Q: What does DFT-HSE06 give for trigonal C4NbSiTi2 [P3m1]?
A: The E_f is -0.15 eV per atom.

Q: What does SOGGA give for rhombohedral CaCu2Pd [R3m]?
A: The E_f is -0.18 eV per atom.

Task: estimate the DFT-PBEsol result for tetragonal AgBaSiZn2 [I4mm].
Answer: E_f -0.27 eV per atom

Q: What does DFT-PBEsol give for KRb3SeTe [R3m]?
A: The E_f is -1.01 eV per atom.

Task: estimate the DFT (LDA) result for trigonal AsClTe [P3m1].
Answer: E_f -0.44 eV per atom

Task: estimate the SevenNet-l3i5 (machine-learned potential) result for orthorhombic CdCl3FK2 [Immm].
Answer: E_f -1.87 eV per atom

Q: What does DFT-PBEsol give for In2AlAs3 [Cm]?
A: The E_f is -0.05 eV per atom.

Q: What does DFT-PBEsol give for AgScGeO4 [I-4]?
A: The E_f is -1.90 eV per atom.